Simulation summary

We ran rev-vdW-DF2 on P in place of one Si atom 4.5 Å below the Si-terminated hexagonal MoSi2(10-11) surface and found that its height of P above the clean surface's top atoms is -4.53 Å, its displacement of P from the lattice site is 0.01 Å, its distance from P to the nearest Mo is 2.55 Å, its distance from P to the nearest Si is 2.60 Å, its Bader charge of P is -0.71 e and its largest displacement of a host atom is 0.06 Å.